Compound; System; Theory; Remark; Pt 4f7/2 BE (vs. EF, one-point calibration to experiment) [eV]; ΔEB(Pt 4f7/2) relative to the substrate line [eV]
pristine platinum (111) substrate; "surface Pt atom (bonded to 9 Pt, and to N of the adsorbate; 0.2 Å above the adsorbate-free surface's top heavy atom) beside reacted SiMe3(NHSiMe3) (split into C5H16NSi2 (on Pt) and CH3 (on Pt)), surface coverage 0.94 nm⁻²"; RPBE ΔSCF on r²SCAN+rVV10 geometries; "its lab check passed, but had no case like this; other products may be lower"; 71.19; 0.13